Computed values

When neutral V_Ta in ordered Ta0.5Nb0.5N in #38 (under +3% of biaxial strain in the (11-20) plane, 32-atom cell) is calculated with GGA-PBE, the N(E) within ~0.4 eV of EF is 0.255 states/eV per atom.
We ran GGA-PBEsol on neutral Hf_i in ε-HfH2 (24-atom cell) and found that its N(E) within ~0.4 eV of EF is 0.247 states/eV per atom.
When Mg2Y3Lu in #5 is calculated with GGA-PBE, the N(E) within ~0.4 eV of EF is 1.313 states/eV per atom and the mixing energy relative to MgY2 and MgLu2 in the R32 structure is -5.440 meV/atom.
We ran r2SCAN+SOC on Hf_Ta in ordered Ta0.4Nb0.6N in #187 (1 in 8) (remark: doubtful) and found that its N(E) within ~0.4 eV of EF is 0.137 states/eV per atom.
We ran rev-vdW-DF2 on Sb_Te in ZrPtSe3Te in #156 (1 in 4) and found that its N(E) within ~0.4 eV of EF is 0.363 states/eV per atom.
We ran DFT-LDA on YGa2 in #191 and found that its N(E) within ~0.4 eV of EF is 0.459 states/eV per atom.
We ran GGA-PBEsol on Pt5AlP in P4/mmm and found that its N(E) within ~0.4 eV of EF is 0.205 states/eV per atom.
When Al_Si in CoSi2 in #139 (under -0.8% of biaxial strain in the (001) plane, 1 in 16) is calculated with GGA-PBE, the N(E) within ~0.4 eV of EF is 0.395 states/eV per atom.
We ran DFT-LDA on Na_Ag in silver subfluoride (Ag2F) in #164 (12.5% Na) (remark: doubtful: the k-mesh, or the interpolation on it, may be too coarse) and found that its N(E) within ~0.4 eV of EF is 0.113 states/eV per atom.
We ran GGA-PBE on L10 NiPd in #123 and found that its N(E) within ~0.4 eV of EF is 1.488 states/eV per atom, its spin polarisation near the Fermi level is -55.52 % and its maximum local spin moment is 0.775 μ_B.
We ran DFT-LDA on Fe_Co in CoNi3Si4 in #6 (under +2% of biaxial strain in the (100) plane (on the ordered crystal's own axes), 1 in 4) and found that its N(E) within ~0.4 eV of EF is 0.326 states/eV per atom.
We ran WC on neutral C_i in TiCrC2 in #166 (28-atom cell) and found that its N(E) within ~0.4 eV of EF is 0.550 states/eV per atom.
When neutral Ru_Y in YRu3B2 in #191 (36-atom cell) is calculated with r²SCAN, the N(E) within ~0.4 eV of EF is 0.609 states/eV per atom.
We ran GGA-PBE on N_C (site 2 of 2) in Zr3Ta3Al2C4 in #164 (25% N) and found that its N(E) within ~0.4 eV of EF is 0.339 states/eV per atom.
We ran GGA-PBEsol on ordered WAl0.5Ga0.5B in #5 and found that its N(E) within ~0.4 eV of EF is 0.209 states/eV per atom.
When Cd_Al (site 3 of 3) in TiTaAl6 in #65 (under +1.5% of biaxial strain in the (001) plane ({110} on the underlying tetragonal axes), 1 in 24) is calculated with DFT-LDA, the N(E) within ~0.4 eV of EF is 0.345 states/eV per atom.